{"formula": "Ru2VZn", "sg": "Fm-3m", "xc": "DFT (r2SCAN)", "formation energy [eV atom⁻¹]": -0.29}
{"formula": "CaMgO6Sn2", "sg": "C2/m", "case": "2/2 superlattice", "xc": "DFT-PBEsol", "conduction-band effective mass [m_e]": 0.28}
{"formula": "AlCo2GaMn2Rh2", "sg": "P-4m2", "case": "2/2 superlattice", "xc": "DFT-PBEsol", "formation energy [eV atom⁻¹]": -0.40}
{"formula": "GdGe2Zn2", "sg": "I4/mmm", "xc": "DFT-PBEsol", "formation energy [eV atom⁻¹]": -0.42}